DFT results

[r2SCAN meta-GGA] GaCo₂Zr₆ (Immm, orthorhombic): 4d orbital population per Zr atom (occupied states) = 3.1, occupied Zr 4d band centre relative to E_F = -1.79 eV, 3d orbital population per Co atom (occupied states) = 7.9, occupied Co 3d band centre relative to E_F = -2.13 eV, 4s orbital population per Ga atom (occupied states) = 1.2, occupied Ga 4s band centre relative to E_F = -6.78 eV
[r2SCAN meta-GGA] RhSbO₄ (Pnc2, orthorhombic): 4d orbital population per Rh atom (occupied states) = 7.2, normalized first moment of the occupied Rh 4d projected density of states about the VBM = -2.64 eV, 5s orbital population per Sb atom (occupied states) = 0.7, normalized first moment of the occupied Sb 5s projected density of states about the VBM = -9.80 eV, 5p orbital population per Sb atom (occupied states) = 1.1, normalized first moment of the occupied Sb 5p projected density of states about the VBM = -6.91 eV
[r2SCAN meta-GGA] Eu₆PoO₁₂ (R3̄, rhombohedral): 5d orbital population per Eu atom (occupied states) = 1.1, normalized first moment of the occupied Eu 5d projected density of states about the VBM = -3.02 eV, 4f orbital population per Eu atom (occupied states) = 6.2, normalized first moment of the occupied Eu 4f projected density of states about the VBM = -1.01 eV, 6p orbital population per Po atom (occupied states) = 1.3, normalized first moment of the occupied Po 6p projected density of states about the VBM = -5.55 eV
[r2SCAN meta-GGA] Ba4Nb4O11 (Cmmm): 5p orbital population per Ba atom (occupied states) = 5.9, occupied Ba 5p band centre relative to E_F = -13.82 eV, 4d orbital population per Nb atom (occupied states) = 3.0, occupied Nb 4d band centre relative to E_F = -4.52 eV, 2p orbital population per O atom (occupied states) = 5.0, occupied O 2p band centre relative to E_F = -5.63 eV
[r2SCAN meta-GGA] CsKNiC₄N₄ (C2/c, monoclinic): 5p orbital population per Cs atom (occupied states) = 6.0, normalized first moment of the occupied Cs 5p projected density of states about the VBM = -6.95 eV, 3p orbital population per K atom (occupied states) = 6.0, normalized first moment of the occupied K 3p projected density of states about the VBM = -12.17 eV, 3d orbital population per Ni atom (occupied states) = 8.6, normalized first moment of the occupied Ni 3d projected density of states about the VBM = -1.30 eV
[r2SCAN meta-GGA] Ca9In4 (I4/m): 5s orbital population per In atom (occupied states) = 1.7, occupied In 5s band centre relative to E_F = -5.12 eV, 5p orbital population per In atom (occupied states) = 3.6, occupied In 5p band centre relative to E_F = -1.02 eV
[r²SCAN+U] BiMnO3 (Cc): 2p orbital population per O atom (occupied states) = 5.0, occupied O 2p band centre relative to E_F = -4.10 eV
[r2SCAN meta-GGA] Fe₅MnTa₂B₂ (P4/mbm, tetragonal): 2p orbital population per B atom (occupied states) = 2.8, occupied B 2p band centre relative to E_F = -4.29 eV